Calculations on AlGa2Ni6 [C2/m, #12] with DFT-r2SCAN yield a ⟨dNN⟩ (Ni site, 14-fold coordination) of 2.633 Å.